HSE06 on r2SCAN geometries gives a Zn atom (bonded to 4 O and 1 H; to 4 O without the defect; 1.79 Å from the defect) at interstitial H (charge -1; as H on metal; nearest metals Zn at 1.7 Å, Zn at 1.8 Å, In at 2.2 Å, Zn at 2.5 Å and In at 3.2 Å) in amorphous InGaZnO4 (a-InGaZnO4) (remark: such values missed their lab check; a learned potential made the glass; usually not the lowest form at this charge) a nuclear quadrupole coupling constant C_Q of ⁶⁷Zn of 12.4 MHz.